DFT results

| Compound | Space group | System | Theory | Remark | Result |
|---|---|---|---|---|---|
| NbS₂ScSe₂ | P3m1, trigonal | bismuth atom occupying a selenium lattice site (next to 3 Nb), 1 in every 8 substituted | LDA | - | density of states within about 0.4 eV of the Fermi level 0.482 states/eV per atom |
| bcc Zr | - | - | revPBE | - | density of states within about 0.4 eV of the Fermi level 1.892 states/eV per atom |
| Cr3Si-type Nb₃Pt | - | titanium atom occupying a niobium lattice site, 1 in every 24 substituted | PBE | - | density of states within about 0.4 eV of the Fermi level 1.009 states/eV per atom |
| IrO₄Rh | Cmmm, orthorhombic | - | LDA | - | density of states within about 0.4 eV of the Fermi level 0.467 states/eV per atom |
| CdIn₃Pt₂Zn₂ | I4mm, tetragonal | - | PBE | - | density of states within about 0.4 eV of the Fermi level 0.243 states/eV per atom |
| Sn2S3Te | P3m1 | neutral Sn vacancy (next to 6 S), 24-atom cell | LDA | doubtful: the cell, or its vacuum, may be too small for this result | density of states within about 0.4 eV of the Fermi level 0.305 states/eV per atom |
| HfNZr | Pmn2₁, orthorhombic | tantalum atom occupying a zirconium lattice site, 1 in every 8 substituted | PBEsol | - | density of states within about 0.4 eV of the Fermi level 0.446 states/eV per atom |
| GeNi₂Si | Pmm2, orthorhombic | - | PBE | - | density of states within about 0.4 eV of the Fermi level 0.316 states/eV per atom |
| Ta2WMoP4 | Cm | neutral P vacancy (next to 1 Mo, 2 Ta and 3 W), 24-atom cell | PBEsol | - | density of states within about 0.4 eV of the Fermi level 0.484 states/eV per atom |
| SbSn | Immm, orthorhombic | - | r2SCAN | - | density of states within about 0.4 eV of the Fermi level 0.461 states/eV per atom |
| CuIn₅Ni₆ | Pmm2, orthorhombic | lead atom occupying an indium lattice site (site 5 of 5), with 10% lead | PBEsol | - | density of states within about 0.4 eV of the Fermi level 0.506 states/eV per atom |
| PdSe2 | Pa-3 | As substituting for Se, 1 in 16 | PBEsol | - | density of states within about 0.4 eV of the Fermi level 0.552 states/eV per atom |
| CoNiAl3 | R3m | - | PBEsol | - | density of states within about 0.4 eV of the Fermi level 0.841 states/eV per atom; spin polarisation near the Fermi level -37.25 %; largest spin moment on one atom 1.116 μB |
| Nb₃Se₈V | P3m1, trigonal | neutral niobium-site vacancy (site 1 of 3), supercell size: 36 atoms | PBE+D3(BJ) | - | density of states within about 0.4 eV of the Fermi level 0.656 states/eV per atom; spin polarisation near the Fermi level -6.27 %; net spin moment of the cell 2.596 μB; largest spin moment on one atom 0.766 μB |
| spinel Ni₃S₄ | - | neutral nickel-site vacancy (6-fold site), supercell size: 28 atoms | PBEsol | - | density of states within about 0.4 eV of the Fermi level 0.586 states/eV per atom |
| GeSi₃TaTi₃ | Pmm2, orthorhombic | neutral tantalum-on-germanium antisite defect, supercell size: 32 atoms | r2SCAN | - | density of states within about 0.4 eV of the Fermi level 0.597 states/eV per atom |
| NbSi₄W | C2/m, monoclinic | - | RPBE | - | density of states within about 0.4 eV of the Fermi level 0.262 states/eV per atom |
| TaNbTiN3 | P3 | neutral Ta vacancy, 36-atom cell | PBEsol | - | density of states within about 0.4 eV of the Fermi level 0.316 states/eV per atom |
| CaGe₂Pd₂ | I4/mmm, tetragonal | - | WC | - | density of states within about 0.4 eV of the Fermi level 0.516 states/eV per atom |
| CuLaO₄Sr | I4mm, tetragonal | - | PBEsol | - | density of states within about 0.4 eV of the Fermi level 0.251 states/eV per atom |
| MoN₂Ti | P6̄m2, hexagonal | neutral molybdenum-on-titanium antisite defect, supercell size: 36 atoms | PBE | - | density of states within about 0.4 eV of the Fermi level 0.306 states/eV per atom |
| As₃Bi₂Sb | Cm, monoclinic | - | rev-vdW-DF2 | - | density of states within about 0.4 eV of the Fermi level 0.205 states/eV per atom |
| MoTe₄W | P2₁/m, monoclinic | - | optB88-vdW | - | density of states within about 0.4 eV of the Fermi level 0.331 states/eV per atom |
| Al₂Hf | Fd3̄m, cubic | - | WC | - | density of states within about 0.4 eV of the Fermi level 0.381 states/eV per atom |